tetragonal Ti6Ni3AgAl2 (I4mm) was studied in HSE06 hybrid DFT (remark: doubtful: it includes the strain energy of another functional's geometry), where its enthalpy of formation equals -0.21 eV per atom.

The (010) surface of YGe2NbO6 (Amm2) (9.3 Å film) was studied in SevenNet-l3i5+D3(BJ) (machine-learned potential), where its surface energy equals 0.77 J m⁻².

Within DFT (PBEsol), neutral Ba_Ca in tetragonal Ba9SrCa2 (P4/mmm) (24-atom supercell) is found to have a density of states N(E) averaged over approximately E_F ± 0.4 eV of 1.391 states/eV per atom.

W_Mn (next to 7 Al and 5 Mn) in gamma2-Mn5Al8 (site fraction 1/10) was studied in HISS, where its density of states N(E) averaged over approximately E_F ± 0.4 eV equals 0.333 states/eV per atom, its spin polarization P close to the Fermi level equals -14.79 %, its total spin moment per cell equals 30.68 μB and its maximum local spin moment equals 3.891 μB.

Within DFT-LDA, Sr_La in tetragonal Ca2Mg3La (P4/mmm) (site fraction 1/4) is found to have a density of states N(E) averaged over approximately E_F ± 0.4 eV of 0.924 states/eV per atom.

Within r2SCAN meta-GGA, Ta_In in chalcopyrite CuInS2 (I-42d) (site fraction 1/8) is found to have a total spin moment per cell of 1.926 μB and a maximum local spin moment of 0.972 μB.

Within DFT-LDA, neutral N_i in tetragonal Ti3Mo2Al (P4/mmm) (24-site supercell, all Δμ = 0 relative to the elemental phases) (remark: doubtful: it includes the strain energy of another functional's geometry) is found to have an E_form of -2.83 eV.

La substituting for U in URuSi (Pnma) (1 in 8) was studied in DFT (PBEsol) (remark: doubtful: the cells may be in different spin or electronic states, so their differences needn't come from the stated change), where its density of states N(E) averaged over approximately E_F ± 0.4 eV equals 1.348 states/eV per atom.

Within rVV10, Te_S in CdI2-type SiS2 (site fraction 1/48) is found to have a substitution energy E_sub of 1.67 eV.

Within PBEsol+U, monoclinic CaZnAs (C2/m) is found to have an electron effective mass m* of 0.38 m₀.

Within DFT (PBEsol), the (110) surface of tetragonal Rh5InAl4 (P4/mmm) (8.4 Å slab) is found to have an E_vac − E_F of 4.78 eV.

Within DFT (PBEsol), monoclinic CuCoS2 (P21/m) is found to have a V/N of 15.5 Å³/atom.

Within MACE-MPA-0 (machine-learned potential), Ag_Cu in tetragonal ZrCuGe (P4/nmm) (site fraction 1/8) is found to have a substitution energy E_sub of 0.55 eV.

A neutral Te vacancy (next to 2 Ba and 4 Sr) in BaSrTe2 (P4/mmm) (32-atom cell) was studied in r2SCAN meta-GGA, where its mean outward displacement of first-shell atoms from the defect site equals -0.020 Å and its displacement d_max of the most displaced host atom equals 0.103 Å.

Within HSE06 hybrid DFT, the (010) surface of orthorhombic CdZn4Se4Te (Imm2) (4.1 Å slab) is found to have a VBM depth below vacuum of 5.53 eV.

orthorhombic TaFeIr6 (Pmma) was studied in r2SCAN meta-GGA (remark: not the ground state), where its density of states N(E) averaged over approximately E_F ± 0.4 eV equals 0.635 states/eV per atom, its spin polarization P close to the Fermi level equals 17.11 % and its maximum local spin moment equals 3.326 μB.

A (10-10) film of Mg2Co3Ga (film thickness ~8 Å, plane indexed on the ordered lattice, Fe replacing the outermost Co atoms) was studied in HSE06 hybrid DFT, where its net magnetization equals 0.99 Bohr magnetons per atom.

Ca_Ti in cubic Ti3Pt (Pm-3n) (site fraction 1/24) was studied in MACE-MPA-0 (machine-learned potential), where its substitution energy E_sub equals 2.52 eV.

MoCo3Ni4 (I4/mmm) was studied in SevenNet-l3i5 (machine-learned potential), where its polycrystalline shear modulus in the Voigt-Reuss-Hill approximation equals 92.94 GPa, its E_Hill equals 247.7 GPa, its C11 equals 319.2 GPa, its C12 equals 219.6 GPa, its C13 equals 201.5 GPa and its C33 equals 337.7 GPa.

Within DFT (PBEsol), tetragonal MgBeSn2P4 (I-4) (remark: doubtful) is found to have an electron effective mass m* of 0.25 m₀.

A (11-20) film of GdCuO2 (~7 Å thick, indexed on the ordered crystal's axes) was studied in DFT (PBEsol), where its maximum local spin moment equals 6.819 μB.

Au_Sn in hexagonal Cu3Sn (P63/mmc) (site fraction 1/6) was studied in HSE06 hybrid DFT (remark: doubtful), where its substitution energy E_sub equals 0.08 eV.

Within r2SCAN meta-GGA, NbMnRuIr (F-43m) is found to have an enthalpy of formation of -0.48 eV per atom.

TaW4Mo3 (Pmmm) was studied in r2SCAN meta-GGA, where its density of states N(E) averaged over approximately E_F ± 0.4 eV equals 0.419 states/eV per atom.

Within r2SCAN meta-GGA, Sc10FeRu (P-1) is found to have an average distance from Ru to its 8 nearest neighbors of 2.744 Å.

A neutral Zr-on-Al antisite (site 1 of 2) in PbAl2ZrO6 (R3) (70-atom cell, from the pure elements) was studied in DFT (PBEsol), where its E_form equals 0.79 eV.

Within HSEsol, the (110) surface of orthorhombic PbClBr (Pnma) (5.9 Å slab) is found to have a theoretical band-gap energy of 4.26 eV.

The (110) surface of orthorhombic Mg8Au3Sn2 (Cmmm) (7.6 Å slab) was studied in MACE-MPA-0 (machine-learned potential), where its surface energy equals 0.55 J m⁻².

Within r2SCAN meta-GGA, tetragonal CoCuAl (I4mm) is found to have a density of states N(E) averaged over approximately E_F ± 0.4 eV of 0.587 states/eV per atom.

Rb4Au2O (C2/m) was studied in vdW-DF-cx, where its hole effective mass m_h* harmonically averaged over directions equals 6.957 m₀.

The (110) surface of tetragonal Sc4PtIn3 (P4/mmm) (9.1 Å slab) was studied in r2SCAN meta-GGA, where its surface energy equals 1.03 J m⁻².

hexagonal ZrFeSb (P63mc) was studied in r2SCAN+rVV10, where its density of states N(E) averaged over approximately E_F ± 0.2 eV equals 0.462 states/eV per atom, its spin polarization P close to the Fermi level equals -20.64 % and its maximum local spin moment equals 2.102 μB.